Computed values

DFT-LDA run on (In + V)-doped rutile TiO2 (16-f.u. cell, Ti sites substituted with 1 In and 1 V), lowest-energy configuration in the search, zero-stress geometry, symmetry Cm, a ≤ b along the parent rutile axes (remark: not checked against measurements) finished: lattice parameter a = 4.573 Å, lattice parameter b = 4.573 Å, unit-cell edge length c = 2.934 Å, cell volume divided by the number of formula units = 30.67 Å^3, maximum deviation of the cell angles from 90° = 0.2 °
rev-vdW-DF2 run on bare TiO2(110) in the rutile structure, band of the Mo-O stretch of O bonded to Mo (one mode per cell) at the reacting site after the step MoO2Cl2 → MoO2Cl* + Cl*, in-plane cell area of 1.1 nm² (remark: not checked against measurements; the product may have lower forms) finished: IR intensity per cell with the field normal to the surface = 68 km/mol
r2SCAN+rVV10 run on bare TiN(100), etch step *NH2 + *NH → *N + NH3(g) (NH3 forming from NH2 and a neighbouring NH; once the site has reacted with 3 HBr), 1.16 nm² cell (remark: not checked against measurements; its electronic state is in doubt; the reference surface relaxed to a lower form) finished: ΔE_des of the gaseous product = 1.23 eV
harmonic transition-state theory on optB88-vdW//rev-vdW-DF2 run on elementary step HCOOH* → HCOO* + H* on the Rh(111) surface precovered by 2.5 Me-amd nm⁻², 1.57 nm² cell, Me-amd: N,N'-dimethylacetamidinate (remark: the same calculation in rev-vdW-DF2 missed its lab check on clean surfaces' barriers; any barrier to entering the layer is left out) finished: log10 of the unblocked reaction probability per gas-surface encounter at 300 °C (no blocking by the layer) = 0.0
HSE06 hybrid DFT run on amorphous HfO2 on amorphous InGaZn4O7, O atom (bonded to 1 H at 0.99 Å and 3 Hf at 2.14 to 2.40 Å; bonded to the added H; 2.6 Å into the amorphous HfO2 from the interface) at interstitial H (charge +1; 1.8 Å into the amorphous HfO2 from the interface) in a stack (remark: one small model of the interface) finished: ground-state intrinsic atomic orbital (IAO) charge on the oxygen atom = -0.77 e
HSE06-D3(BJ) on r2SCAN+rVV10 geometries run on bilayer of α-In2Se3-type In2Te3 (fourfold side down) on α-In2Se3-type In2Te3 (fourfold side up) in AcBbA AcCbA stacking, stacking order: bottom → top, anions: uppercase (remark: not checked against measurements; sensitive to the layer spacing, which this method didn't relax) finished: energy relative to AcBbA BaAcB stacking = 173.50 meV per unit cell
ωB97X-D3(BJ) run on gas-phase HF activation by PtCl2(CO) through oxidative addition to yield PtHCl2F(CO) finished: ΔS‡ (298 K, 1 bar, singlet path, vs. separated reactants) = -139.5 J/(mol K), ZPVE term in the enthalpy barrier for the singlet channel with respect to infinitely separated reactants = -2.5 kJ/mol
HSE06-D3(BJ)//r2SCAN+rVV10 run on low-cristobalite SiO2(101) carrying 4.9 single (Q³) SiOH groups per 100 Å², reaction O-WCl5* + H2O → O-WCl4(OH)* + HCl (co-reactant's ligand exchange; following O-H* + WCl6 → O-WCl5* + HCl; the grafted W is bonded to one O of the surface), in-plane supercell area of 1.63 nm² (remark: r2SCAN+rVV10 missed its lab check on barriers) finished: ΔE‡ relative to the adsorbed reactants = 1.30 eV, transition-state energy relative to the separated reactants = 0.53 eV, E(TS) − E(adsorbed products) = 0.96 eV